1. neutral hydrolysis of the B–O bond of the borosilicate glass model cluster B(OH)₂–OSi(OH)₃ in water, no added explicit waters, c(etchant) = 1 mol dm⁻³, adduct-free direct pathway: PBE0-D3(BJ)/SMD//B3LYP-D4 (remark: this method missed its lab check) G_rel of the reactant complex (RC) at 25 °C, with the infinitely separated reactants set to zero 5.2 kJ/mol, transition-state Gibbs energy measured from the separated reactants, for formation of one B-O bond, breaking of another and transfer of H, 25 °C 139.7 kJ/mol, G_rel of the product complex (25 °C, reference: infinitely separated reactants) 3.5 kJ/mol